| Formula | System | Functional | Remark | Bulk energy difference ΔE, parent phase minus monoclinic (P21/c) phase [meV per cation] |
|---|---|---|---|---|
| a free-standing (100) film of 6 cation layers cut from polar orthorhombic (Pca21) HfO2 | polar axis c, with 2 NH3 taken up on each face per 25 Å² cell | one-shot HSE06 on r²SCAN+rVV10 orbitals and geometries | not checked against measurements | 71.9 |
| T-phase (P42/nmc) ZrO2 (112) film with 8 layers of metal ions and vacuum on both sides | indices based on a 3.6 × 3.6 × 5.2 Å unit cell, 2×1 in-plane supercell, no adsorbates | PBEsol on r²SCAN+rVV10 geometries | not checked against measurements | 78.7 |
| T-phase (P42/nmc) Hf0.5Zr0.5O2 (110) film with 2 layers of metal ions and vacuum on both sides | indexed on a 3.6 × 3.6 × 5.2 Å cell, Hf and Zr in alternate planes, in-plane lattice relaxed, with areas as cut, bare, held to its symmetry | PBEsol on r²SCAN+rVV10 geometries | not checked against measurements | 106.6 |